Simulation summary

Within PET-OMat-S (machine-learned potential), ordered YNiGe$_{0.5}$Si$_{0.5}$ (P$\bar{6}$m2) is found to have an elastic stiffness coefficient c$_{44}$ of 51.31 GPa, a Hill-averaged Poisson ratio of 0.350, a longitudinal sound speed in the polycrystalline material of 4.490 km/s, a transverse wave speed c$_{T}$ in a polycrystalline solid of 2.155 km/s and a θ$_{D}$ from the mean sound velocity of 274.3 K.
BaCaH2O2At2 (Cm) was studied in HSE, where its calculated electronic band gap equals 3.59 eV.
AlRhF$_{6}$ (R$\bar{3}$) (+3% strain along [1$\bar{1}$00], no Poisson relaxation) was studied in vdW-DF-C09, where its strain energy per atom equals 3.502 meV/atom and its uniaxial normal stress (compression negative) equals 3.489 GPa.
CaLaS$_{2}$F (P4/nmm) was studied in vdW-DF-cx, where its V/N equals 22.3 A^3/atom.